Computed values

r2SCAN meta-GGA run on Ga2PtY (space group No. 63) finished: shear modulus = 59.6 GPa, Young's modulus = 153 GPa, Poisson ratio = 0.28, density = 9.60 g/cm³, hydrostatic bulk modulus = 114 GPa, universal anisotropy index = 0.67
r2SCAN meta-GGA run on AlCrGa (space group No. 131) finished: resistivity times mean free path along worst axis = 29.3 ×10⁻¹⁶ Ω m²